| Crystal | Space group | Method | Result | observed |
|---|---|---|---|---|
| BaCa<sub>2</sub>CuF<sub>8</sub> | P-1 | r²SCAN | elastic constant C<sub>24</sub> -21.1 GPa; elastic constant C<sub>25</sub> 0.5 GPa; elastic constant C<sub>26</sub> -1.1 GPa; elastic constant C<sub>34</sub> -14.0 GPa; elastic constant C<sub>35</sub> 6.1 GPa; elastic constant C<sub>36</sub> 5.5 GPa | - |
| GeNb<sub>2</sub>O<sub>6</sub> | C2/c | r²SCAN | CBM effective mass 1.90 m0 | - |
| InLa<sub>2</sub>Ni<sub>9</sub> | Cmmm | r2SCAN with spin–orbit coupling | MAE density 0.067 MJ/m³; MAE 0.025 meV per magnetic atom; magnetic polarization J (spin only) 0.12 T | - |
| SrPd3Sn | Imma | r²SCAN | mean Sr Bader volume 20.2 Å3; mean Pd Bader volume 23.6 Å3; mean Sn Bader volume 22.9 Å3 | - |
| Ga<sub>5</sub>Pt<sub>3</sub>Si | C2/c | r²SCAN | Pt 5d PDOS per atom integrated over occupied states 8.9; DOS-weighted average of E − E<sub>F</sub> over occupied Pt 5d states -4.25 eV; Ga 4s PDOS per atom integrated over occupied states 1.1; DOS-weighted average of E − E<sub>F</sub> over occupied Ga 4s states -6.98 eV; Ga 4p PDOS per atom integrated over occupied states 2.0; DOS-weighted average of E − E<sub>F</sub> over occupied Ga 4p states -4.17 eV | - |
| YZnIn2 | P4/mmm | r²SCAN | heat of formation -0.46 eV/atom | - |
| IrRu<sub>5</sub>V<sub>6</sub> | P2/m | r²SCAN | calculated fundamental gap including spin–orbit effects 0.00 eV | - |
| Mg<sub>2</sub>O<sub>4</sub>Ti | Pbam | r²SCAN | Pugh's ductility index (B/G) 1.53; longitudinal wave speed c<sub>L</sub> 8.94 km s⁻¹; sound velocity v<sub>T</sub> (shear mode) 5.28 km s⁻¹; average speed of sound 5.85 km s⁻¹; θ<sub>D</sub> 803 K; minimum lattice thermal conductivity κ<sub>min</sub> 2.3 W/(m K) | Mg2O4Ti (spinel, Fd-3m): longitudinal speed of sound = 8.48 km/s (polycrystal), transverse speed of sound = 4.67 km/s (polycrystal) |
| GaHf<sub>2</sub>Rh<sub>3</sub> | P-3m1 | r²SCAN | mean Hf Bader volume 12.5 Å3; mean Rh Bader volume 19.3 Å3; mean Ga Bader volume 13.5 Å3 | - |
| Au<sub>2</sub>CuPd<sub>2</sub> | C2/m | r²SCAN | plasma energy 6.11 eV; v<sub>F</sub>,rms 8.27 ×10⁵ m/s; ρ·λ 11.2 ×10⁻¹⁶ Ω m²; ω<sub>p</sub>,min 5.73 eV; maximum plasma energy ħω_p 6.62 eV; figure of merit ρλ along the optimal transport axis 9.11 ×10⁻¹⁶ Ω m² | - |
| Br<sub>6</sub>CsDySr | P-31c | r2SCAN+rVV10 | first-neighbor distance r(Dy–Br) 2.80 Å; first-neighbor distance r(Sr–Br) 3.03 Å; first-neighbor distance r(Cs–Br) 3.55 Å | - |
| AlV<sub>2</sub>Zn | P4/mmm | r²SCAN | distance between nearest vanadium atoms 2.64 Å; first-neighbor distance r(Zn–Al) 2.64 Å | - |